First-principles data

Calculations on a Cl atom (in Cl2HOV; bonded to V; one of 2 alike) of the adsorbed product of the step O-VCl3* + H2O + H2O → O-VCl2(OH)* + HCl + H2O (earlier: VCl4 binds at O-H and loses Cl as HCl) on α-cristobalite SiO2(101) surface with 4.9 single silanol groups per nm² (at a coverage of 0.61/nm²) with HSE06 ΔSCF on r2SCAN+rVV10 geometries (remark: its lab check passed, but had no case like this; the product may have lower forms) yield a core-level Cl 2p3/2 binding energy (from the vacuum level of the adsorbate-free surface, calibrated to one measured line) of 204.55 eV. Calculations on an O atom (bonded to 1 Ga and 3 Zn; 3.16 Å from the defect) at an O vacancy holding two H (charge 0; as two H on metals; the missing O was bonded to 4 Zn; nearest metals Zn at 1.6 Å, Zn at 1.8 Å, Zn at 2.3 Å, Zn at 2.6 Å and Zn at 3.4 Å) in a-GaZnO (Ga:Zn = 1:2) with DFT-r2SCAN (remark: not checked against measurements; a learned potential made the glass; with the core hole its sign may differ) yield an initial-state O 1s binding-energy shift (relative to its element's mean in the defect-free film) of 0.24 eV and an initial-state O 1s binding-energy shift (relative to the same atom without the defect) of -0.20 eV. Calculations on the transition state of the gas-phase protolysis Pt(CH3)2(CO)2 + HCOOH → Pt(HCOO)(CH3)(CO)2 + CH4 (singlet path) with ωB97X-D3(BJ) yield a Pt-C distance (breaking bond) of 2.27 Å, a Pt-C Mayer bond order (breaking bond) of 0.46, a H-O distance (breaking bond) of 1.49 Å, a H-O Mayer bond order (breaking bond) of 0.25, a Pt-O distance (forming bond) of 2.89 Å and a Pt-O Mayer bond order (forming bond) of 0.11. With RPBE//r2SCAN+rVV10, we obtain for the reaction H2O(g) + Cl* → OH* + HCl(g) (exchange with a surface group; the molecule's H atom bonds to the surface group's Cl atom, and the rest of the molecule stays on the surface) at a surface In atom on otherwise H-covered InN(0001) (H on three top atoms in four, a neighbouring In bears H, 1.30 nm² cell) (remark: not checked against measurements) an adsorption energy before reaction (negative if bound) of -0.76 eV and a reaction energy (from the separated reactants to the separated products) of 0.74 eV. Calculations on one Kr atom in amorphous Ga2O3 network (at one cell's bottleneck, in a ring of 5 Ga and 5 O atoms, centred 1.58 Å from the nearest atom of the undisturbed glass, closest contact Kr to Ga 2.58 Å) with PBE0-D3(BJ) on r2SCAN+rVV10 geometries (remark: not checked against measurements; a learned potential made the glass; bonds of the glass change; a lower path may be missing) yield a barrier to permeation (highest point of the easiest path through the glass, relative to the free gas) of 4.74 eV and a barrier to diffusion (highest point of the easiest path through the glass, relative to the lowest site) of 3.09 eV. Calculations on the gas-phase ligand exchange TaHCl4 + BH3 → TaH2Cl3 + BH2Cl with PW6B95-D3(BJ)//ωB97X-D3(BJ) (remark: not checked against measurements) yield a reaction enthalpy at 298 K of 45.7 kJ/mol. Calculations on Hf(NH3)Cl adsorbed on the Hf/N-terminated HfN(100) surface with rev-vdW-DF2 yield a shortest bond from adsorbate Hf to surface N of 2.11 Å, a shortest bond from adsorbate Hf to surface Hf of 3.09 Å, a shortest bond from adsorbate Cl to surface Hf of 2.69 Å, a Hf-Cl bond length within the adsorbate of 2.50 Å, a Hf-N bond length within the adsorbate of 2.36 Å and a N-H bond length within the adsorbate of 1.03 Å. With DFT-r2SCAN, we obtain for an O atom (bonded to 3 Ga and 1 Zn; 3.33 Å from the defect) at an O vacancy holding one H (charge -1; as H on metal; the missing O was bonded to 1 Ga and 3 Zn; nearest metals Zn at 1.7 Å, Ga at 1.7 Å, Zn at 1.8 Å, Zn at 2.1 Å and Zn at 3.7 Å) in a-GaZnO (Ga:Zn = 1:1) (remark: such values missed their lab check; a learned potential made the glass; it may ionize in a larger cell; metals trap two of the electrons) a quadrupole coupling C_Q of ¹⁷O of -3.01 MHz and a field-gradient asymmetry η of 0.40. With HISS, we obtain for interstitial H near the interface of pseudomorphic Al0.25Ga0.75As on GaAs(001) (5.6 Å into the Al0.25Ga0.75As from interface 1, bonded to 1 As + 1 Ga at charge +1, bonded to 1 Al at charge -1) (remark: one site in one model; its depth differs with its charge; the same calculation in HSE06 missed its lab check) a transition level above valence band of GaAs (+1/-1) of 0.88 eV. Calculations on W–O bond cleavage in WO2(OH)-OWO2OH (a cluster model of WO3) by H3PO4 in aqueous solution (1 explicit waters added, 1 mol/L etchant, incoming group attaches to the metal first) with ωB97M-V/C-PCM//B3LYP-D4 (remark: this method missed its lab check; the change with temperature is unreliable; the metal has fewer neighbors than in many solids, so may react far more easily than its film; the metal may hold too few waters; ωB97M-V's barriers on metals are below measured ones; forms with a further bridge, which can be much lower, were left out) yield a log10 of the Eyring rate per bond in s⁻¹ (80 °C, 1 mol/L of etchant) of 5.3 and a log10 of the Eyring rate per bond in s⁻¹ (160 °C, 1 mol/L of etchant) of 6.8. Calculations on an O atom (in Cl2HOTi; bonded to H and Ti, and to Ga of the surface) of the adsorbed product of the step O-TiCl3* + H2O → O-TiCl2(OH)* + HCl (earlier: TiCl4 binds at O-H and loses Cl as HCl) on amorphous InGaZnO4 with 6.9 OH per nm² (coverage 0.86 per nm²) with HSE06 ΔSCF on r2SCAN+rVV10 geometries (remark: its lab check passed, but had no case like this; one small patch, and a learned potential made the glass; the surface is metastable, as it has a lower form; the product may have lower forms) yield a core-level O 1s binding energy (from the vacuum level of the adsorbate-free surface, calibrated to one measured line) of 537.36 eV and a core-level O 1s binding-energy shift (relative to the substrate's own line) of 2.82 eV. Calculations on a threefold-coordinated Si atom with one dangling bond and three C neighbours, near the interface between Al2O3 and 4H-SiC(0001) (0.8 Å into the 4H-SiC from interface 1, the Si face, (0001), of 4H-SiC against Al2O3, total charge 0, reaction: Si• + HCl → Si-Cl + H) with RPBE (remark: one path at one site in one model; a doubtful saddle; no saddle lies above both ends; not checked against measurements) yield an energy of the transition state relative to the neutral dangling bond alone and HCl in the gas of 1.94 eV. Calculations on SiHSiH/Ir(100) with rev-vdW-DF2 (remark: some starts fell apart, so it may be short-lived) yield a net Bader charge on the adsorbate of 1.36 e, a work function change on adsorption (one adsorbate per 1.19 nm²) of -0.37 eV and a highest harmonic wavenumber of the adsorbate of 2105 cm-1. Calculations on the Ga(Mg)–Sc(Mg) complex in MgO (Fm-3m) (charge +1, spin 1/2, about C2v symmetry, nucleus: Mg with 6 O at 2.02 to 2.15 Å, 4.38 Å from the atom with the most spin, mean of 2 alike) with PBEsol on HSE06 geometries (remark: this charge is never the stable one) yield a quadrupole coupling eQVzz/h of ²⁵Mg of -4.86 MHz and a net spin on the atom (in its Voronoi cell) of 0.010 electrons. With r2SCAN+rVV10, we obtain for calcium and hafnium co-doped GaN, hexagonal BN-like polymorph with planarity enforced, 8.33% and 8.33% of cation sites respectively (pinned to the wurtzite polymorph's (0001) surface mesh, biaxial in-plane strain of 0%, cation disorder from a single Ga40Ca4Hf4N48 SQS) (remark: not checked against measurements) an energy relative to the wurtzite film of 440.1 meV per formula unit. With r2SCAN ΔSCF on r2SCAN+rVV10 geometries, we obtain for a Si atom (in C4H12NSi; bonded to 2 H and N, and to Si of the surface) of the adsorbed product of the step Si-H* + SiH2(NEt2)2 → Si-SiH2(NEt2)* + HNEt2 on Si0.5Ge0.5(100)-2×1 with 1 ML of H (one on every dimer atom) (at a coverage of 0.82/nm²) (remark: not checked against measurements; one random arrangement of the alloy; the product may have lower forms) a core-level Si 2p3/2 binding-energy shift (relative to Si bonded to 2 H and 2 N in gaseous SiH2(NEt2)2) of -1.24 eV, an initial-state part of the Si 2p3/2 shift (relative to Si bonded to 2 H and 2 N in gaseous SiH2(NEt2)2) of 0.68 eV and a final-state (screening) part of the Si 2p3/2 shift (relative to Si bonded to 2 H and 2 N in gaseous SiH2(NEt2)2) of -1.92 eV.